Sc-Mn-Ga compound Sc$_2$MnGa$_8$ (P4/mmm, No. 123) by DFT (r2SCAN) => V$_{zz}$ at the Sc nucleus -0.01 ×10²¹ V/m², V$_{zz}$ at the Mn nucleus -2.11 ×10²¹ V/m², η$_Q$(Mn) 0.00, abs(C$_Q$) for Mn 16.9 MHz, frequency of the uppermost Mn NQR line 5.06 MHz
Zr$_4$SiTe$_5$ (C2/m, No. 12) by r2SCAN+rVV10 => nearest-neighbour Zr–Si distance 2.65 Å, nearest-neighbour Zr–Te distance 2.87 Å
K$_2$CoP$_4$O$_{12}$ (Cc, No. 9) by hybrid DFT (HSE06) => calculated minimum direct energy gap 5.00 eV
CsSnSb (P63mc) by r2SCAN+rVV10 => nearest-neighbour Sn–Sb distance 2.92 Å, nearest-neighbour Cs–Sb distance 3.77 Å
bismuth orthotantalate (I4$_1$/a, No. 88) by DFT (r2SCAN) => ⟨q$_{Bader}$⟩(Bi) 2.12 e, ⟨q$_{Bader}$⟩(Ta) 2.89 e, ⟨q$_{Bader}$⟩(O) -1.25 e
Ca-Y-Mg compound Ca$_5$YMg$_6$ (Immm, No. 71) by DFT (r2SCAN) => bare Drude plasma energy 4.28 eV, minimum principal-axis bare plasma energy ħω_p,min 4.01 eV, ħω of the lowest plasmon 10.02 eV, negative of the ratio of the real to the imaginary part of the permittivity at 633 nm 0.59, opaque-surface solar absorptance α$_{sol}$ 34 %, T$_{vis}$ of a 10 nm film 42 %
RbSn(SO4)2 (P-3) by DFT (r2SCAN) => magnitude of the spin contribution to the tin magnetic moment in the presence of SOC 0.23 μB, net spin moment μ$_S$ from a spin-orbit calculation 1.00 μB per formula unit
ScMgGaSn (Pmmm) by DFT (r2SCAN) => stiffness matrix element C$_{44}$ 46.3 GPa, stiffness matrix element C$_{55}$ 29.6 GPa, stiffness matrix element C$_{66}$ 31.4 GPa
RbEuCl3 (Pnma) by r2SCAN+rVV10 => ΔH$_f$ -2.60 eV atom⁻¹
Sc$_2$Fe$_3$Ge (scandium iron germanide) (P6$_3$/mmc, No. 194) by DFT (r2SCAN) => abs. cross section per particle volume (small sphere in water, 400–700 nm) 14 μm²/μm³, abs. cross section per particle volume (small sphere in water, 700–1350 nm) 3.7 μm²/μm³
Ca-Ir-In compound Ca$_2$IrIn$_3$ (P6$_3$/mmc, No. 194) by DFT (r2SCAN) => Fermi-level density of states g(E$_F$) in the presence of SOC 0.43 per eV per atom
Sc-Cu-Al compound Sc$_2$CuAl (P4/mmm, No. 123) by DFT (r2SCAN) => stiffness matrix element C$_{11}$ 130 GPa, stiffness matrix element C$_{12}$ 57.8 GPa, stiffness matrix element C$_{13}$ 73.0 GPa, stiffness matrix element C$_{33}$ 121 GPa, stiffness matrix element C$_{44}$ 74.6 GPa, stiffness matrix element C$_{66}$ 69.0 GPa